At the SCAN level, La6Al3Ga2Ge (space group C2, #5) (remark: doubtful: it includes the strain energy of another functional's geometry) shows an energy of mixing from La2AlGa and La2AlGe in the Amm2 structure of -2.620 meV/atom.